Task: estimate the B2GP-PLYP-D3(BJ)//ωB97X-D3(BJ) result for the reaction ZnH(NiPr2)(g) → Zn(NiPr2)(g) + H(g) (remark: not checked against measurements).
Answer: dissociation energy at 0 K 3.42 eV

Q: What does CCSD(T)//ωB97X-D3(BJ) give for the gas-phase dissociation SiCl(NHMe) → Si(NHMe) + Cl (remark: not checked against measurements)?
A: The dissociation energy at 0 K is 4.47 eV.

Q: What does PBE0-D3(BJ)//ωB97X-D3(BJ) give for the gas-phase dissociation i-Si4H10 → SiH(SiH3)2 + SiH3 (remark: not checked against measurements)?
A: The dissociation energy at 0 K is 3.08 eV.

Task: estimate the r2SCAN-D4//ωB97X-D3(BJ) result for the gas-phase dissociation n-C3F7OCF=CF2 → n-C3F7 + CF2CFO (parent molecule: perfluoro(propyl vinyl ether)) (remark: not checked against measurements).
Answer: dissociation energy at 0 K 1.74 eV

Task: estimate the r2SCAN-D4//ωB97X-D3(BJ) result for the reaction GeBr3I(g) → GeBr3(g) + I(g) (remark: not checked against measurements).
Answer: dissociation energy at 0 K 2.31 eV

Task: estimate the PBE0-D3(BJ)//ωB97X-D3(BJ) result for the gas-phase dissociation NbS2 → NbS + S (remark: not checked against measurements).
Answer: dissociation energy at 0 K 4.87 eV

Task: estimate the r2SCAN-D4//ωB97X-D3(BJ) result for the gas-phase dissociation VO2Br → VOBr + O (remark: not checked against measurements).
Answer: dissociation energy at 0 K 5.99 eV

Task: estimate the ωB97M-V//ωB97X-D3(BJ) result for the gas-phase dissociation TiCl(OEt) → TiCl + OEt (remark: not checked against measurements; unsure, as CCSD(T) disagrees; a structure keeps a stray imaginary mode).
Answer: dissociation energy at 0 K 4.72 eV